Q: What does DFT (LDA) give for wurtzite AlN with La on 33.3% of the cation sites ((0001) film at 0% biaxial strain, one quasi-random Al32La16N48 cell) (remark: not checked against measurements)?
A: The ε11^S (static, ⊥ c) is 16.89 and the κ33 (static, fixed strain) is 18.40.

Task: estimate the DFT (LDA) result for wurtzite GaN with Lu on 25% of the cation sites (stress-free, one quasi-random Ga36Lu12N48 cell) (remark: not checked against measurements).
Answer: ε11^S (static, ⊥ c) 10.51 and κ33 (static, fixed strain) 12.55

Q: What does DFT (LDA) give for (Zn, Ti)-codoped w-GaN with Zn on 16.7% and Ti on 16.7% of cation sites (stress-free, one quasi-random Ga32Zn8Ti8N48 cell) (remark: not checked against measurements)?
A: The ε11^S (static, ⊥ c) is 11.75 and the κ33 (static, fixed strain) is 13.66.

Q: What does DFT (LDA) give for yttrium-doped wurtzite GaN (8.33% of cation sites) ((0001) film at 0% biaxial strain, one quasi-random Ga44Y4N48 cell) (remark: not checked against measurements)?
A: The ε11^S (static, ⊥ c) is 10.31 and the κ33 (static, fixed strain) is 11.78.

Q: What does r2SCAN+rVV10 give for wurtzite AlN with Ga on 12.5% of the cation sites and Y on 12.5% of the cation sites (stress-free, one quasi-random Al36Ga6Y6N48 cell)?
A: The ε11^S (static, ⊥ c) is 9.09 and the κ33 (static, fixed strain) is 10.86.

Q: What does r2SCAN+rVV10 give for magnesium-doped wurtzite ZnO (16.7% of cation sites) ((0001) film at -2% biaxial strain, one quasi-random Zn40Mg8O48 cell) (remark: not checked against measurements)?
A: The ε11^S (static, ⊥ c) is 7.69 and the κ33 (static, fixed strain) is 8.35.

Task: estimate the DFT-r2SCAN result for indium-doped wurtzite GaN (4.17% of cation sites) (stress-free, one quasi-random Ga46In2N48 cell) (remark: not checked against measurements).
Answer: ε11^S (static, ⊥ c) 9.75 and κ33 (static, fixed strain) 10.79

Q: What does DFT-PBEsol give for boron-doped wurtzite Al0.67Sc0.33N (4.17% of cation sites) (stress-free, one quasi-random Al30Sc16B2N48 cell)?
A: The ε11^S (static, ⊥ c) is 10.37 and the κ33 (static, fixed strain) is 15.92.

Q: What does r2SCAN+rVV10 give for (Ca, Sn)-codoped w-GaN with Ca on 8.33% and Sn on 8.33% of cation sites (stress-free, one quasi-random Ga40Ca4Sn4N48 cell) (remark: not checked against measurements)?
A: The ε11^S (static, ⊥ c) is 10.30 and the κ33 (static, fixed strain) is 11.80.

Task: estimate the DFT-PBEsol result for gadolinium-doped wurtzite AlN (16.7% of cation sites) ((0001) film at -3% biaxial strain, one quasi-random Al40Gd8N48 cell) (remark: not checked against measurements).
Answer: ε11^S (static, ⊥ c) 9.77 and κ33 (static, fixed strain) 11.41

Q: What does DFT-r2SCAN give for scandium-doped wurtzite GaN (58.3% of cation sites) (stress-free, one quasi-random Sc28Ga20N48 cell) (remark: not checked against measurements)?
A: The ε11^S (static, ⊥ c) is 11.46 and the κ33 (static, fixed strain) is 18.82.

Task: estimate the DFT-HSE06 result for gadolinium-doped wurtzite Al0.67Sc0.33N (12.5% of cation sites) (stress-free, one quasi-random Al26Sc16Gd6N48 cell).
Answer: ε11^S (static, ⊥ c) 10.33 and κ33 (static, fixed strain) 14.69

Task: estimate the r2SCAN+rVV10 result for gadolinium-doped wurtzite AlN (33.3% of cation sites) (stress-free, one quasi-random Al32Gd16N48 cell).
Answer: ε11^S (static, ⊥ c) 10.85 and κ33 (static, fixed strain) 13.77

Task: estimate the DFT-PBEsol result for wurtzite AlN with In on 33.3% of the cation sites ((0001) film at -1% biaxial strain, one quasi-random Al32In16N48 cell) (remark: not checked against measurements).
Answer: ε11^S (static, ⊥ c) 9.50 and κ33 (static, fixed strain) 10.92

Task: estimate the DFT-PBEsol result for wurtzite Al0.67Sc0.33N carrying Mg on the cation sublattice at 4.17% site occupancy and O on the anion sublattice at 4.17% site occupancy (stress-free, one quasi-random Al30Sc16Mg2N46O2 cell).
Answer: ε11^S (static, ⊥ c) 9.87 and κ33 (static, fixed strain) 14.95

Q: What does DFT-r2SCAN give for wurtzite GaN carrying Zn on the cation sublattice at 8.33% site occupancy and O on the anion sublattice at 8.33% site occupancy (stress-free, one quasi-random Ga44Zn4N44O4 cell) (remark: not checked against measurements)?
A: The ε11^S (static, ⊥ c) is 9.72 and the κ33 (static, fixed strain) is 10.78.

Q: What does DFT (LDA) give for (Zn, Zr)-codoped w-AlN with Zn on 8.33% and Zr on 8.33% of cation sites ((0001) film at -2% biaxial strain, one quasi-random Al40Zn4Zr4N48 cell) (remark: not checked against measurements)?
A: The ε11^S (static, ⊥ c) is 8.99 and the κ33 (static, fixed strain) is 11.61.

Task: estimate the DFT-HSE06 result for wurtzite GaN with Mg on 25% of the cation sites and Nb on 12.5% of the cation sites (stress-free, one quasi-random Ga30Mg12Nb6N48 cell) (remark: not checked against measurements).
Answer: ε11^S (static, ⊥ c) 10.59 and κ33 (static, fixed strain) 12.61

Task: estimate the DFT (LDA) result for wurtzite Al0.75Sc0.25N with La on 16.7% of the cation sites ((0001) film at +3% biaxial strain, one quasi-random Al28Sc12La8N48 cell) (remark: not checked against measurements).
Answer: ε11^S (static, ⊥ c) 13.87 and κ33 (static, fixed strain) 18.99

Q: What does DFT-r2SCAN give for wurtzite Al0.75Sc0.25N with Ga on 8.33% of the cation sites ((0001) film at -1% biaxial strain, one quasi-random Al32Sc12Ga4N48 cell) (remark: not checked against measurements)?
A: The ε11^S (static, ⊥ c) is 9.10 and the κ33 (static, fixed strain) is 11.47.

Task: estimate the r2SCAN+rVV10 result for wurtzite GaN with Mg on 4.17% of the cation sites and Hf on 4.17% of the cation sites (stress-free, one quasi-random Ga44Mg2Hf2N48 cell) (remark: not checked against measurements).
Answer: ε11^S (static, ⊥ c) 9.67 and κ33 (static, fixed strain) 10.90

Task: estimate the DFT-PBEsol result for wurtzite AlN with Sr on 8.33% of the cation sites and Ti on 8.33% of the cation sites (stress-free, one quasi-random Al40Sr4Ti4N48 cell).
Answer: ε11^S (static, ⊥ c) 10.04 and κ33 (static, fixed strain) 12.88

Q: What does DFT-HSE06 give for (Mg, W)-codoped w-AlN with Mg on 12.5% and W on 4.17% of cation sites (stress-free, one quasi-random Al40Mg6W2N48 cell)?
A: The ε11^S (static, ⊥ c) is 8.47 and the κ33 (static, fixed strain) is 10.73.

Q: What does DFT-HSE06 give for wurtzite Al0.67Sc0.33N with Ti on 6.25% of the cation sites and compensating vacancies on 2.08% of the cation sites (stress-free, one quasi-random Al28Sc16Ti3N48 cell)?
A: The ε11^S (static, ⊥ c) is 9.88 and the κ33 (static, fixed strain) is 17.36.

Task: estimate the DFT-r2SCAN result for Hf-doped wurtzite ZnO with Hf on 2.08% of cation sites and charge-compensating vacancies on 2.08% of cation sites (stress-free, one quasi-random Zn46HfO48 cell) (remark: not checked against measurements).
Answer: ε11^S (static, ⊥ c) 8.94 and κ33 (static, fixed strain) 10.44

Task: estimate the DFT (LDA) result for wurtzite-phase AlN in which 12.5% of the cations are replaced by magnesium and 12.5% by hafnium, with every second basal cation layer left undoped (stress-free, Al36Mg6Hf6N48 cell).
Answer: ε11^S (static, ⊥ c) 9.12 and κ33 (static, fixed strain) 10.90

Task: estimate the DFT-PBEsol result for Si-doped wurtzite AlN with Si on 6.25% of cation sites and charge-compensating vacancies on 2.08% of cation sites ((0001) film at +1% biaxial strain, one quasi-random Al44Si3N48 cell) (remark: not checked against measurements).
Answer: ε11^S (static, ⊥ c) 8.61 and κ33 (static, fixed strain) 10.23

Q: What does DFT-r2SCAN give for Ge-doped wurtzite GaN with Ge on 18.8% of cation sites and charge-compensating vacancies on 6.25% of cation sites (stress-free, one quasi-random Ga36Ge9N48 cell) (remark: not checked against measurements)?
A: The ε11^S (static, ⊥ c) is 9.79 and the κ33 (static, fixed strain) is 10.89.

Q: What does DFT-PBEsol give for wurtzite GaN with Zn on 25% of the cation sites and Ti on 25% of the cation sites (stress-free, one quasi-random Ga24Zn12Ti12N48 cell) (remark: not checked against measurements)?
A: The ε11^S (static, ⊥ c) is 12.87 and the κ33 (static, fixed strain) is 14.84.

Q: What does DFT-HSE06 give for lanthanum-doped wurtzite GaN (8.33% of cation sites) (stress-free, one quasi-random Ga44La4N48 cell) (remark: not checked against measurements)?
A: The ε11^S (static, ⊥ c) is 10.67 and the κ33 (static, fixed strain) is 12.05.

Q: What does r2SCAN+rVV10 give for wurtzite Zn0.67Mg0.33O with La on 8.33% of the cation sites and compensating vacancies on 4.17% of the cation sites (stress-free, one quasi-random Zn26Mg16La4O48 cell) (remark: not checked against measurements)?
A: The ε11^S (static, ⊥ c) is 10.72 and the κ33 (static, fixed strain) is 11.48.

Task: estimate the DFT-PBEsol result for magnesium-doped wurtzite ZnO (41.7% of cation sites) (stress-free, one quasi-random Zn28Mg20O48 cell) (remark: not checked against measurements).
Answer: ε11^S (static, ⊥ c) 7.64 and κ33 (static, fixed strain) 8.70